Calculated properties

a-SiO2 (4.1 OH/nm²), C atom (in C3H9OSi; bonded to 3 H and Si) of the adsorbed product of the step O-H* + SiHMe(OEt)2 → O-SiHMe(OEt)* + EtOH, adsorbate coverage of 0.69 per nm²; PBEsol ΔSCF on r2SCAN+rVV10 geometries (remark: its lab check passed, but had no case like this; one small patch, and a learned potential made the glass; the surface is metastable, as it has a lower form; the product may have lower forms); C 1s binding energy (referenced to the vacuum level of the adsorbate-free surface, calibrated to one measured line) 290.00 eV
hydroxylated monoclinic HfO2(-111) surface (2.3 terminal OH/nm², 2.3 bridging OH/nm²), C atom (in C6H15O3Ti; bonded to 3 H and C; one of 4 alike) of the adsorbed product of the step O-Ti(OiPr)3* + H2O → O-Ti(OH)(OiPr)2* + iPrOH (earlier: Ti(OiPr)4 binds at O-H and loses OiPr as iPrOH), adsorbate coverage of 0.76 per nm²; r2SCAN ΔSCF on r2SCAN+rVV10 geometries (remark: its lab check passed, but had no case like this; the product may have lower forms); C 1s binding energy (referenced to the vacuum level of the adsorbate-free surface, calibrated to one measured line) 289.77 eV